## Y6BiSb5 [C2/m]
r²SCAN+rVV10 results
Bader volume averaged over Y sites: 16.9 Å^3
Bader volume averaged over Bi sites: 43.5 Å^3
Bader volume averaged over Sb sites: 42.5 Å^3

## Mg4RhGa [I4/mcm]
DFT (r2SCAN) results
first-neighbor distance r(Mg–Rh): 2.70 Å
first-neighbor distance r(Rh–Ga): 2.72 Å

## Ba3Zn3Si2 [Cmcm]
DFT (r2SCAN) results
density of electronic states at ε_F: 0.52 per eV per atom

## Pd2AuBi2 [P4/mbm]
DFT (r2SCAN) results
L* (CIELAB colour): 82
CIELAB a* (+ red, − green): 1
b* (CIELAB color): 0.00
chroma in the CIE L*a*b* colour space: 1